Simulation summary

- LaO5SiSm (space group No. 15): r2SCAN formation energy per atom -3.59 eV per atom
- InO4Pa (space group No. 60): DD-r2SCANH with spin-orbit coupling calculated Eg 5.35 eV